Simulation summary

| formula | symmetry | system | functional | formation energy [eV per atom] | experimental value |
|---|---|---|---|---|---|
| Ba3Mg4Cd2Bi6 | C2/m | - | r2SCAN | -0.72 | - |
| Ba1 O5 Zn4 | P21 | - | r2SCAN | -1.86 | - |
| Ca1 Ga1 Nb6 | I4/mmm | - | r2SCAN | -0.09 | - |
| Cu2 Ga5 N1 O2 | R-3m | - | r2SCAN | -0.64 | - |
| Fe2PdSb6 | P21212 | - | r2SCAN+rVV10 | -0.09 | - |
| Sb3 Te5 | R-3m | - | r2SCAN+rVV10 | -0.06 | - |
| BaRh2Ge2As4 | I4/mcm | - | r2SCAN | -0.48 | - |
| B10 Ba5 Ge1 O30 Ti4 | R-3 | - | r2SCAN+rVV10 | -3.00 | - |
| Fe8 H6 O15 | C2/m | - | r2SCAN+U+rVV10 | -1.50 | - |
| rock-salt titanium(III) nitride | Fm-3m | - | PBEsol | -1.92 | formation enthalpy -336 kJ/mol (NaCl type, 298 K) |
| Co1 Fe1 Li3 S4 | Cm | - | r2SCAN | -0.96 | - |
| cobalt diphosphide (CoP2) | Pa-3 | - | r2SCAN | -0.27 | - |
| Bi3 Cu3 Ni2 | C2/m | - | r2SCAN+rVV10 | 0.04 | - |
| B3 Fe5 Mn1 | Cmcm | - | r2SCAN | -0.25 | - |
| Ca1 Fe3 Mn4 O12 | Im-3 | - | r2SCAN | -1.99 | - |
| Mo1 N6 Tc2 Zn2 | P1 | - | r2SCAN | -0.23 | - |
| La1 O5 Ru1 Si1 | P21 | - | r2SCAN | -2.62 | - |
| Mn6 Mo5 Si8 | Pnma | - | r2SCAN | -0.40 | - |
| Nb2S3 | P21/m | - | r2SCAN | -1.26 | - |
| Sr3CaH6F2 | F-43m | - | r2SCAN | -1.53 | - |
| O8 Pd1 Ti3 | P2/m | - | HSE06 | -2.44 | - |
| O5 Pt1 Zn3 | Pmn21 | - | r2SCAN | -1.31 | - |
| Be4SnS4 | Pm | - | r2SCAN+rVV10 | -0.90 | - |
| trizirconium tetranitride (Zr3N4) | Cmcm | no spin | r2SCAN | -1.78 | - |
| Hf2 Mo1 O6 | P-1 | - | r2SCAN+U | -3.21 | - |
| Ag2 Rh1 Se5 Si1 | I4/mmm | - | r2SCAN+rVV10 | -0.13 | - |
| Sr2Y2Se5 | Pnma | - | r2SCAN+rVV10 | -2.28 | - |
| Ba1 Cu2 W1 | R-3m | - | r2SCAN | 0.36 | - |
| Hf2 O3 Se1 | C2/m | - | r2SCAN+rVV10 | -3.23 | - |
| Al1 N1 O4 | P63/m | - | r2SCAN | -1.42 | - |
| AgGa2ZrO6 | Pc | - | r2SCAN | -2.13 | - |
| Rh1 S3 Ti1 | P21/c | - | r2SCAN+rVV10 | -1.07 | - |